| Compound | System | Functional | Remark | Result |
|---|---|---|---|---|
| glassy HfSiO4 | reaction Hf-O + CH3OH → Hf-OCH3 + H-O of one molecule with one Hf-O bond, at one 1.98 Å bond picked for a low transition state, with the attacked Hf bonded to 6 O, and the leaving O to 1 Si and 1 Hf at an angle of 142° to the bond, with the molecule beside it, before it reacts | r2SCAN+rVV10 | a learned potential made the glass; other bonds change too | partial charge of the attacked hafnium from Bader analysis 2.68 e; Bader charge of the leaving oxygen -1.49 e; Bader charge of the molecule-derived O -1.24 e; transferred-H Bader charge 0.66 e |
| amorphous HfAl2O5 | reaction Hf-O + H2 → Hf-H + H-O of one molecule with one Hf-O bond, at one 2.07 Å bond picked for a low product, with the attacked Hf bonded to 7 O, and the leaving O to 2 Al and 1 Hf at angles of 103° and 104° to the bond, in the product | r2SCAN+rVV10 | a learned potential made the glass; other bonds change too; the attacked bond doesn't fully break | partial charge of the attacked hafnium from Bader analysis 2.55 e; Bader charge of the leaving oxygen -1.42 e; Bader charge of the molecule's attacking hydrogen -0.62 e; transferred-H Bader charge 0.65 e |